Computed values

When tetragonal RbKNaTaSe<sub>4</sub> in I-4, No. 82 is calculated with DFT-LDA (remark: doubtful: it includes the strain energy of another functional's geometry), the energy of mixing ΔE<sub>mix</sub> (reference states: RbNa<sub>2</sub>TaSe<sub>4</sub> and RbK<sub>2</sub>TaSe<sub>4</sub>, both in space group I-42m) is -3.836 meV per atom.